Simulation summary

SiC [F-43m], B_Si substitutional defect in the Si core of a pure-edge Lomer dislocation, Burgers vector 1/2⟨110⟩, line along ⟨110⟩, glide plane (001), core structure: 5/7 ring, one defect per 12.3 Å of line
functional: dielectric-dependent r2SCAN hybrid on r2SCAN geometries
remark: the same calculation in r2SCAN missed its lab check in Si; the crystal between the cell's cores is strongly sheared
binding energy to the dislocation (positive = attractive) for a mid-gap Fermi level, charge state +1 at the core and -1 in the bulk: 1.20 eV